[HSE06-D3(BJ)//r2SCAN+rVV10] low-cristobalite SiO2(101) with 4.9 single silanol groups per square nanometre, reaction O-WF5* + H2 → O-WHF4* + HF (co-reactant's ligand exchange; following O-H* + WF6 → O-WF5* + HF; the grafted W is bonded to one O of the surface), 1.63 nm² cell (remark: not checked against measurements): adsorption energy before reaction (negative if bound) = -0.09 eV, reaction energy (from the separated reactants to the separated products) = 1.41 eV, reaction energy (from the separated reactants to the adsorbed products, before desorption) = 0.91 eV, desorption energy of the gaseous product = 0.50 eV
[LDA on r2SCAN+rVV10 geometries] Mo/o-Hf0.5Zr0.5O2/Mo stack in short circuit ((001)-oriented Pca2_1 film, (110)-oriented metal), 8 cation planes thick, ordered alloy, bcc Mo strained to fit the film, abrupt single-domain model, polarization counted from cubic fluorite, with Zn in place of all the outermost cations and 1 O removed for each outermost cation at its top interface, polarized toward the top interface (remark: not checked against measurements; the film became distorted at an interface): shift of the top interface's electron barrier from the stoichiometric interface's = 0.19 eV
[RPBE] W (space group Im-3m), Ta migration by the vacancy mechanism, path: the lowest for long-range travel, on W's site, paired with a vacancy of W (remark: the same calculation in PBEsol missed its lab check): lowest principal value of the saddle's elastic dipole less the ground state's orientation average (positive if it expands the crystal) = -4.4 eV, middle principal value of the saddle's elastic dipole less the ground state's orientation average (positive if it expands the crystal) = 4.1 eV, highest principal value of the saddle's elastic dipole less the ground state's orientation average (positive if it expands the crystal) = 5.0 eV
[HSE06-D3(BJ)//r2SCAN+rVV10] unpassivated Si(100) with a p(2×2) buckled-dimer reconstruction, reaction GaEt3 → GaEt2* + Et* (dissociative adsorption), 1.18 nm² cell (remark: its k-points omit Γ, so the gap may be too wide): theoretical gap of the thin slab with its surface states (before the step) = 0.80 eV, highest occupied level of the slab (before the step, relative to vacuum) = -5.50 eV, lowest unoccupied level of the slab (before the step, relative to vacuum) = -4.70 eV, theoretical gap of the thin slab with its surface states (with the products adsorbed) = 0.98 eV
[r2SCAN with semicore states] amorphous Ga-Zn oxide (Ga:Zn = 5:1), O atom (bonded to 3 Ga at 1.85 to 1.96 Å), defect-free, quenched sample 6 (remark: such values missed their lab check; a learned potential made the glass): quadrupole coupling C_Q of ¹⁷O = 3.54 MHz
[LC-ωPBE-D3(BJ)/SMD//B3LYP-D4] the aqueous cleavage of the Si-H bond of Si(SiH3)F2-H (a cluster model of silicon) by HF2⁻ with NH4⁺, 3 further explicit waters, etchant at 1 mol/L, its parts already together, associative path (remark: this method missed its lab check; the change with temperature is unreliable): log10 of the Eyring rate per bond in s⁻¹ (80 °C, 1 mol/L of preassociated etchant) = 5.3
[PBEsol on HSE06 geometries] bixbyite diindium trioxide (space group Ia-3), gallium–gallium defect pair (Ga_In–Ga_In), charge +1, spin 1/2, on the In site with 6 O at a mean 2.18 Å and the In site with 6 O at a mean 2.19 Å, about C1 symmetry, nucleus: Ga with 6 O at 1.97 to 2.09 Å, part of the defect, 2.08 Å from the atom with the most spin (remark: the isotropic part lacks core polarization): isotropic ⁶⁹Ga hyperfine coupling a = -52.1 MHz, axial ⁶⁹Ga hyperfine coupling b (A∥ = a + 2b) = 0.38 MHz
[PBEsol ΔSCF on HSE06 geometries] monoclinic HfO2(001) slab supported on non-crystalline SiO2, Si atom (bonded to 1 F at 1.67 Å and 2 O at 1.70 to 1.86 Å; bonded to the added F; 1.8 Å into the amorphous SiO2 from the interface) at an O vacancy with added 2 F (charge -2; 0.2 Å into the amorphous SiO2 from the interface) in a stack (remark: atoms' shifts narrowly missed their lab check; one small model of the interface; atoms move off their sites; the frozen core made Si's shifts 12% too large in test molecules): core-level Si 2p binding-energy shift (relative to the same atom without the defect) = -2.79 eV, initial-state part of the Si 2p shift (relative to the same atom without the defect) = -2.64 eV, final-state (screening) part of the Si 2p shift (relative to the same atom without the defect) = -0.15 eV
[HISS + one-dimensional multiphonon theory with HSE06 coupling] monoclinic hafnium(IV) oxide, titanium–hydrogen defect pair (Ti_Hf–H_i), net spin 0 μB at charge -1 and 1 μB at charge -2, in a metastable form at charge -1 (remark: one charge is never the lowest (negative U); the pair isn't bound at some charges; depends on where the coupling is taken; such values missed their lab check badly, and real capture can be far faster): direct multiphonon capture cross-section at 300 K (electron capture at charge -1) = 2.3e-20 cm²
[DFT (r2SCAN)] interfacial In dangling bond backed by two As and one O, with H added, in Al2O3 on In-terminated InAs(001), 0.5 Å into the InAs from interface 2, the lower cation-terminated (001) face of InAs against Al2O3 (remark: one site in one model; this method missed its lab check): In-H bond length (charge state 0) = 1.701 Å, harmonic In-H stretch wavenumber (charge state 0) = 1883 cm-1, anharmonic In-H stretch wavenumber (charge state 0) = 1829 cm-1, harmonic In-D stretch wavenumber (charge state 0) = 1338 cm-1, anharmonic In-D stretch wavenumber (charge state 0) = 1310 cm-1
[ωB97M-V/C-PCM//B3LYP-D4 with no outer waters and a literature proton hydration energy] single-electron reduction of the dication [NiF(H2O)5]²⁺ to the monocation [NiF(H2O)5]⁺ in aqueous solution (remark: the same calculation in ωB97M-V/SMD missed its lab check): standard reduction potential vs SHE = 3.58 V
[HSE06 on r2SCAN+rVV10 geometries] polar orthorhombic (Pca21) Hf0.25Zr0.75O2 with Ga on 6.25% of the cation sites and compensating vacancies on 1.56% of the O sites, stress-free, one quasi-random Zr23Hf7Ga2O63 cell, uniform polarization reversal with oxygen crossing the cation planes, through Pbcm: theoretical band gap (at the transition state) = 4.96 eV
[LAK on r2SCAN geometries] amorphous mixed oxide of indium, gallium and zinc in the atomic proportions 10:1:1, Zn atom (bonded to 4 O; 2.08 Å from the defect) at an O vacancy (charge 0; the missing O was bonded to 2 Ga and 1 Zn; nearest metals Ga at 1.5 Å, Ga at 1.7 Å, Zn at 2.1 Å, Ga at 3.2 Å and In at 3.5 Å) (remark: such values missed their lab check; a learned potential made the glass; it may ionize in a larger cell): quadrupole coupling C_Q of ⁶⁷Zn = 22.5 MHz
[DFT (r2SCAN)] trimolybdenum silicide (Mo3Si) (space group Pm-3n), bismuth replacing molybdenum (Bi_Mo): Bader charge of Bi = 0.02 e, magnetic moment of Bi = 0 μB, relaxation volume = 11.7 Å³, shortest Bi-Mo distance = 2.54 Å, shortest Bi-Si distance = 2.86 Å
[LAK on r2SCAN geometries] amorphous mixed oxide of indium, gallium and zinc in the atomic proportions 1:1:2, Zn atom (bonded to 4 O at 1.94 to 2.08 Å), defect-free, quenched sample 7 (remark: such values missed their lab check; a learned potential made the glass): quadrupole coupling C_Q of ⁶⁷Zn = 34.7 MHz
[LAK on r2SCAN geometries] amorphous indium-gallium oxide (1:2 In:Ga), O atom (bonded to 3 Ga; 2.64 Å from the defect) at an O vacancy (charge +2; the missing O was bonded to 2 Ga; nearest metals Ga at 2.2 Å, Ga at 2.7 Å, Ga at 2.9 Å, In at 3.4 Å and In at 3.5 Å) (remark: such values missed their lab check; a learned potential made the glass): quadrupole coupling C_Q of ¹⁷O = 4.81 MHz
[transition-state theory on RPBE with r2SCAN+rVV10's prefactor] a single Ti adatom at an A step (with a square microfacet) of Mg(0001) (remark: the same calculation in r2SCAN+rVV10 missed its lab check on barriers; the adatom is metastable, as it's lower once it enters or rearranges the surface): rate per path of descending the step by a hop (25 °C) = 2300 s⁻¹, rate per path of descending the step by a hop (100 °C) = 150000 s⁻¹, rate per path of descending the step by a hop (250 °C) = 1.8e+07 s⁻¹, rate per path of descending the step by a hop (400 °C) = 2.6e+08 s⁻¹
[harmonic transition-state theory on RPBE//rev-vdW-DF2] dissociation of adsorbed cyclo[CH(SiCl2)CHCHCHCH] into adsorbed cyclo[CH(SiCl)CHCHCHCH] and adsorbed Cl on the Si-terminated (021) surface of C49-TiSi2 (cell axes ordered a < c < b): log10 of the forward rate constant in s⁻¹ (200 °C) = 8.6, log10 of the forward rate constant in s⁻¹ (300 °C) = 9.3, log10 of the forward rate constant in s⁻¹ (400 °C) = 9.8, log10 of the backward rate constant in s⁻¹ (300 °C, per site at unit coverages) = 5.0
[r2SCAN on HSE06 geometries] sapphire (aluminum(III) oxide), gallium–zinc defect pair (Ga_Al–Zn_Al), charge +1, spin 1, about C1 symmetry, nucleus: Al with 6 O at 1.83 to 1.99 Å, 1.89 Å from the atom with the most spin (remark: HSE06, which gave the structure, may spread the hole too far; the isotropic part lacks core polarization): isotropic ²⁷Al hyperfine coupling a = -9.33 MHz, axial ²⁷Al hyperfine coupling b (A∥ = a + 2b) = 0.46 MHz
[r2SCAN+rVV10//rev-vdW-DF2] the reaction Hf(NH2)Cp2Cl* → HfCp2(NH)Cl* + H* on Hf/N-terminated HfN(100) (remark: this method puts whole depositions too far uphill): reaction energy (each species adsorbed separately) = -0.06 eV
[hybrid DFT (HSE06)] ordinary Al–O bond near the interface between the Al2SiO5 film and the GaN(0001) surface, 1.4 Å into the amorphous Al2SiO5 from interface 1, the Ga face, (0001), of GaN against Al2SiO5, total charge 0, reaction: among the atoms of Al-O + HF, a step that breaks O-H, O-Al, O-Al, Al-F, Al-O and Al-F and forms O-H, Al-O, Al-F and Al-O (remark: one path at one site in one model; an end point may not be fully relaxed; the path dips below its end; not checked against measurements): reaction energy (final less initial state) = 0.42 eV
[HSE06 on r2SCAN geometries] amorphous indium-zinc oxide (1:2 In:Zn), Zn atom (bonded to 3 O; to 4 O without the defect; 2.09 Å from the defect) at an O vacancy (charge +2; the missing O was bonded to 4 Zn; nearest metals Zn at 2.0 Å, Zn at 2.1 Å, Zn at 2.3 Å, Zn at 2.5 Å and Zn at 3.5 Å) (remark: such values missed their lab check; a learned potential made the glass; includes a lasting rearrangement of the glass): quadrupole coupling C_Q of ⁶⁷Zn = 53.7 MHz
[ωB97M-V/C-PCM//B3LYP-D4] Zr–O bond cleavage by HF in the zirconium silicate cluster model Zr(OSiH3)2(OH)-OSiH3 in aqueous solution, 3 further explicit waters, etchant at 1 mol/L, a path on which the metal first binds the new group (remark: this method missed its lab check; includes the metal's uptake of water; the metal may hold too few waters; forms with a further bridge, which can be much lower, were left out): Gibbs energy of the reactant complex relative to the separated reactants (25 °C) = -58.8 kJ/mol, Gibbs energy of the first transition state relative to the separated reactants (Zr-F forms, 25 °C) = -19.6 kJ/mol, Gibbs energy of the first intermediate relative to the separated reactants (with the bond whole and a new group other than water on the metal, 25 °C) = -89.9 kJ/mol, Gibbs energy of the second transition state relative to the separated reactants (2 H transfers, 25 °C) = -53.2 kJ/mol, Gibbs energy of the second intermediate relative to the separated reactants (with the bond whole and a new group other than water on the metal, 25 °C) = -67.3 kJ/mol, Gibbs energy of the third transition state relative to the separated reactants (Zr-O breaks, 25 °C) = -19.8 kJ/mol
[DFT (r2SCAN)] amorphous In-Zn oxide (In:Zn = 1:5), Zn atom (bonded to 4 O; 3.50 Å from the defect) at interstitial H (charge +1; as a hydroxyl; nearest metals Zn at 2.4 Å, Zn at 2.4 Å, Zn at 2.5 Å, Zn at 2.6 Å and Zn at 2.7 Å) (remark: not checked against measurements; a learned potential made the glass; includes a lasting rearrangement of the glass; without the cell's charged background, about 0.2 eV higher per unit of positive charge; with the core hole its sign may differ): initial-state Zn 1s binding-energy shift (relative to its element's mean in the defect-free film) = -0.24 eV, initial-state Zn 1s binding-energy shift (relative to the same atom without the defect) = -0.07 eV
[PBEsol on HSE06 geometries] baddeleyite (zirconium(IV) oxide), calcium–titanium defect pair (Ca_Zr–Ti_Zr), charge -1, spin 1/2, about C1 symmetry, nucleus: Zr with 7 O at 2.05 to 2.22 Å, 2.2 Å from the atom with the most spin (remark: this charge is never the stable one; the isotropic part is numerically unsure by about 3 MHz; the isotropic part lacks core polarization): isotropic ⁹¹Zr hyperfine coupling a = 5.65 MHz
[DFT-PBEsol] Cl-doped (10-13)[1-210] symmetric tilt grain boundary in hcp Ru, 1.5 solute atoms per nm² (remark: the same calculation in r2SCAN missed its lab check): segregation energy from its most stable site in bulk Ru (negative if bound) (most stable site) = -1.33 eV
[harmonic transition-state theory on RPBE//rev-vdW-DF2] the reaction CH3CH2I* → CH3CHI* + H* on Mo(110) precovered with 4.5 N(CH3)2 per nm², 1.12 nm² cell (remark: the program warned about an electronic state; the layer rearranges into a higher form than its reference, and a lower one may exist; may be too fast, as any rise to the separated fragments isn't counted; a reactant or product has no intact minimum; further bonds break past the saddle; the reactant is unbound in this method, so this means little): log10 of the forward rate constant in s⁻¹ (200 °C) = -14.4, log10 of the forward rate constant in s⁻¹ (300 °C) = -9.9, log10 of the forward rate constant in s⁻¹ (400 °C) = -6.7
[r2SCAN on r2SCAN+rVV10 geometries] 2H-WS2 (P63/mmc) with 6.25% of the S atoms replaced by F (2.3×10²¹ cm⁻³), bulk layered crystal, periodic array of neutral dopants, at the undoped r2SCAN+rVV10 lattice, site symmetry m, no spin-orbit coupling (remark: not checked against measurements; another form is close in energy, and other methods may prefer it): magnetic moment per dopant = 1 μB, magnetic moment on F = 0.05 μB, magnetic moment on F's neighbors = 0.76 μB
[binary-encounter-Bethe (BEB) theory on Hartree-Fock orbitals with an ωB97M-V threshold] gaseous Hf(vinyl)(NMe2)3, name: tris(dimethylamido)(vinyl)hafnium (remark: not checked against measurements): total electron-impact ionization cross section at 50 eV = 30.9 Å², total electron-impact ionization cross section at 70 eV = 32.8 Å², total electron-impact ionization cross section at 100 eV = 32.0 Å², total electron-impact ionization cross section at 200 eV = 25.4 Å², total electron-impact ionization cross section at 500 eV = 14.9 Å², total electron-impact ionization cross section at 1000 eV = 9.02 Å²
[binary-encounter-Bethe (BEB) theory on G0W0 levels//ωB97X-D3(BJ)] gaseous LuI3, name: lutetium triiodide (remark: not checked against measurements): total electron-impact ionization cross section at 70 eV = 20.2 Å², total electron-impact ionization cross section at 100 eV = 18.6 Å², total electron-impact ionization cross section at 200 eV = 14.0 Å², total electron-impact ionization cross section at 500 eV = 8.21 Å², total electron-impact ionization cross section at 1000 eV = 5.13 Å²
[HSE06 (partly with r2SCAN force constants) + T-matrix and Boltzmann transport] rutile SnO2 (space group P42/mnm), S on O's site, neutral, 1e20 defects/cm³, averaged over directions (remark: the same calculation in r2SCAN missed its lab check): reduction of the lattice thermal conductivity at 300 K = 23 %, added thermal resistivity at 300 K = 6.2 m K/kW
[PBEsol on HSE06 geometries] A-lanthanum sesquioxide, aluminum–vacancy defect pair (Al_La–V_O), charge -2, spin 1, on the O site with 4 La at a mean 2.39 Å, about C1 symmetry (remark: the ground state is unsure; probably depends on the cell's size): net spin on all the Al atoms = 0.00 electrons, net spin on all the La atoms = 1.21 electrons, net spin on all the O atoms = 0.79 electrons